According to r2SCAN+rVV10 with HSE06 band edges, RbNdS2 (10-14) contacted by YSb (100) (remark: this method failed a lab check: a barrier's change between two metals on one substrate; 4f levels left out) has an electron barrier of 0.37 eV and a hole barrier of 2.70 eV.

According to HSE06 + SOC, an InxGa1−xP (x = 0.25)/InxAl1−xP (x = 0.125) heterostructure, pseudomorphic on In0.25Ga0.75P(001) has an electron barrier from the first layer into the second of -0.496 eV, a hole barrier from the first layer into the second of 0.465 eV, a theoretical first layer's gap of 2.181 eV and a theoretical second layer's gap of 2.149 eV.

According to r2SCAN+rVV10, P63/m Nb3S4(10-10) on Cmc21 Si2N2O(110) (remark: this method failed a lab check: work of separation) has a work of separation of 1.47 J/m².

At the r2SCAN+rVV10 level, the RaF2 (111)/CdAs2 (100) interface shows a work of separation of 0.25 J/m², a shortest distance across of 2.16 Å and an interface dipole of 0.60 eV.

At the r2SCAN+rVV10 with HSE06 band edges level, tetragonal GeO2 (110) contacted by YAg (110) (remark: this method failed a lab check: a barrier's change between two metals on one substrate) shows an electron barrier of 0.23 eV and a hole barrier of 3.52 eV.

At the r2SCAN+rVV10 with HSE06 band edges level, P4/mbm Ta3B2(111) on Pnma BaCO3(100) (remark: this method failed a lab check: a barrier's change between two metals on one substrate) shows an electron barrier of 2.40 eV and a hole barrier of 3.86 eV.

According to r2SCAN+rVV10, a film of Cu (111) on BaO (110) has a spacing of 2.59 Å.

According to a dielectric-dependent hybrid + SOC, a BaxCa1−xZrO3 (x = 0.5)/BiYO3 heterostructure, pseudomorphic on Ba0.5Ca0.5ZrO3(001) has a hole barrier from the first layer into the second of -1.507 eV, a theoretical first layer's gap of 5.555 eV and a theoretical second layer's gap of 3.593 eV.

According to r2SCAN+rVV10 with HSE06 band edges, monolayer MoTe2 on Ni(100) (remark: this method failed a lab check: a barrier's change between two contacts, against spectra) has an electron barrier of 0.688 eV and a hole barrier of 0.688 eV.

According to r2SCAN+rVV10, MoxW1−xTe2 (x = 0.25)/BiOBr bilayer (remark: unreliable, as it has next to no gap) has a binding energy of 13.71 meV/Å², a spacing of 3.674 Å and an interface dipole of 0.029 eV.

At the r2SCAN+rVV10 level, the P (010)/Ag2MoO4 (110) interface shows a work of separation of 0.61 J/m², a shortest distance across of 2.34 Å and an interface dipole of -0.78 eV.

At the r2SCAN level, the a-HfO2/crystalline TaN interface, with 2 O/nm² at the interface (remark: a learned potential made the glass; this method failed its lab check) shows an effective work function of 4.966 eV.

At the r2SCAN with HSE06 band edges level, PdSn4 on 4H-SiC(000-1) (remark: this method failed its lab check) shows an electron barrier of 2.42 eV and a hole barrier of 0.72 eV.

According to r2SCAN, amorphous Be0.8Sr0.2O1 on 4H-SiC (remark: a learned potential made the glass) has an insulator density of 3.185 g/cm³ and an insulator's optical permittivity of 2.807.

At the r2SCAN+rVV10 level, the Nb3Pt (100)/Nb2GaC (0001) interface shows a work of separation of 5.09 J/m², a shortest distance across of 2.74 Å and a contact potential of -0.36 eV.

At the r2SCAN level, F as an interstitial at the interface of NiSi0.5Ge0.5(10-1) on Si0.5Ge0.5(111) (1.88×10¹⁴ per cm²) (remark: another sort of site lies lower; a lone dopant may differ; an idealized interface; this method failed its lab check) shows an energy relative to the main interface site (as an interstitial, in the interior of Si0.5Ge0.5) of 1.46 eV, an energy relative to the main interface site (in place of Si, in the interface) of -0.53 eV, an energy relative to the main interface site (as an interstitial, in the interface) of 0.00 eV, an energy relative to the main interface site (as an interstitial, in the interior of NiSi0.5Ge0.5) of 2.56 eV and an energy relative to the main interface site (in place of Ni, in the interior of NiSi0.5Ge0.5) of 1.81 eV.